{"formula": "ordered Sn₀.₅Si₀.₅O₂", "sg": "Pc, No. 7", "xc": "MACE-MPA-0 (machine-learned potential)", "B_0 [GPa]": 21}
{"formula": "ordered In₀.₈Al₀.₂P₀.₆As₀.₄(010)", "sg": "Cm, No. 8", "case": "6.2 Å film", "xc": "HSE06@PBE", "calculated electronic band gap [eV]": 1.09}
{"formula": "GeSb2Se2Te2", "sg": "R3m", "case": "neutral Sb vacancy (site 2 of 2), 28-atom cell, from the pure elements", "xc": "LDA", "remark": "doubtful: it includes the strain energy of another functional's geometry", "E_f [eV]": 1.65}
{"formula": "Ga2AsI", "sg": "Cm", "case": "sheet, 2 layers", "xc": "rVV10", "WF [eV]": 4.91}
{"formula": "cubic perovskite SrSnO₃", "xc": "rigid-ion Morse (force field)", "B_0 [GPa]": 155}
{"formula": "ordered GaAl₀.₅In₀.₅O₃", "sg": "R3, No. 146", "case": "neutral missing Ga atom (v_Ga) (site 2 of 2), 40-atom cell", "xc": "PBEsol", "average nearest-neighbor outward relaxation at the defect site [angstrom]": 0.175, "max. displacement of host atoms [angstrom]": 0.249}
{"formula": "ordered Ga₀.₂Al₀.₈As₀.₈Sb₀.₂(112̄0)", "sg": "R3m, No. 160", "case": "8.2 Å film", "xc": "PBEsol", "average nearest-neighbour interatomic distance [angstrom]": 2.457, "slab thickness d between the centres of the outermost atoms [angstrom]": 7.254, "shortest interatomic contact [angstrom]": 2.426}
{"formula": "B3 AlP", "case": "neutral interstitial Li atom (Liᵢ), 54-atom cell, P-rich", "xc": "RPBE", "remark": "doubtful: it includes the strain energy of another functional's geometry", "E_f [eV]": 0.49}